Q: What does r²SCAN give for the (110) surface of Ta3W4Mo (P4/mmm) (9.0 Å film)?
A: The surface energy σ is 3.18 J m⁻².

Task: estimate the HSE result for Cr substituting for Se (site 2 of 2) in β-SeO2 (Pmc21) (1 in 8) (remark: doubtful: it includes the strain energy of another functional's geometry).
Answer: ΔE<sub>sub</sub> -2.70 eV

Q: What does r²SCAN give for Al<sub>2</sub>FeRh (P4/mmm)?
A: The density of states N(E) averaged over approximately E<sub>F</sub> ± 0.2 eV is 0.609 states/eV per atom, the average electron speed at the Fermi level is 3.409 10⁵ m/s, the spin polarization near the Fermi level is -65.59 % and the highest spin moment of any atom is 0.472 Bohr magnetons.

Task: estimate the HSE result for a Pb-on-Ga substitution (Pb<sub>Ga</sub>) (site 1 of 3) in Al<sub>2</sub>Ga<sub>3</sub>In<sub>3</sub>Sb<sub>8</sub> (Cm) (1 in 9) (remark: doubtful: it includes the strain energy of another functional's geometry).
Answer: ΔE<sub>sub</sub> 1.24 eV

Task: estimate the HISS result for the N<sub>2</sub>ScZr(11-20) surface (R-3m) (11.2 Å film) (remark: doubtful: it includes the strain energy of another functional's geometry).
Answer: surface energy σ 3.17 J m⁻²

Task: estimate the SevenNet-0 (machine-learned potential) result for an In-on-Ru substitution (In<sub>Ru</sub>) in Al<sub>3</sub>Ru<sub>2</sub> (I4/mmm) (1 in 10).
Answer: ΔE<sub>sub</sub> 1.66 eV

Q: What does r²SCAN+SOC give for a Hg-on-In substitution (Hg<sub>In</sub>) (16-fold site) in Al<sub>7</sub>In<sub>6</sub> (R-3m) (1 in 24) (remark: doubtful)?
A: The ΔE<sub>sub</sub> is 0.10 eV.

Q: What does r²SCAN+D3(BJ) give for an isolated sheet of AsCoO<sub>4</sub> (C2/m) (2 layers) (remark: doubtful)?
A: The hole effective mass (harmonic mean over directions) is 4.468 m_e.

Task: estimate the r²SCAN result for the Bi<sub>2</sub>Ti(100) surface (Fddd) (4.3 Å film).
Answer: surface energy σ 0.72 J m⁻²

Task: estimate the HSEsol result for the neutral In vacancy (V<sub>In</sub>) (next to 3 Ag, 5 Au and 4 In) in Ag<sub>4</sub>Au<sub>5</sub>In<sub>3</sub> (Cm) (36-atom cell).
Answer: density of states N(E) averaged over approximately E<sub>F</sub> ± 0.4 eV 0.235 states/eV per atom

Q: What does HSE give for the (001) surface of ZrPtGa2 (Pnma) (14.8 Å film) (remark: doubtful: it includes the strain energy of another functional's geometry)?
A: The surface energy σ is 2.01 J m⁻².

Q: What does GGA-PBEsol give for B<sub>2</sub>Mn<sub>3</sub> (P4/mbm) (remark: without LO-TO splitting)?
A: The maximum zone-center phonon frequency (no LO-TO splitting) is 748 cm-1.

Q: What does r²SCAN+D4 give for the (100) surface of BaGaAlTe4 (P4/nbm) (16.8 Å film)?
A: The E<sub>vac</sub> − E<sub>CBM</sub> is 4.04 eV.

Task: estimate the GGA-PBEsol result for AgBi<sub>2</sub>ClS<sub>3</sub> (P2<sub>1</sub>/m).
Answer: ΔH<sub>f</sub> -0.47 eV atom⁻¹

Task: estimate the vdW-DF2 result for Ti substituting for Zr (site 3 of 3) in HfZr5P6 (C2/m) (1 in 15) (remark: doubtful: it includes the strain energy of another functional's geometry).
Answer: ΔE<sub>sub</sub> 0.64 eV

Q: What does HSE give for Al<sub>5</sub>PtTi (P4/mmm)?
A: The computed energy gap is 0.00 eV.